[r²SCAN] CaGeIrO6 in P-31c: electron density-of-states effective mass = 2.4 m₀, effective density of states at the conduction band edge at 300 K = 9.2e+19 per cm³, energy of the next same-spin conduction band above the lowest conduction band = 0.00 eV, hole eff. mass = 2.9 m₀, density-of-states mass md* for holes = 4.1 m₀, effective density of states for holes at T = 300 K = 2.1e+20 per cm³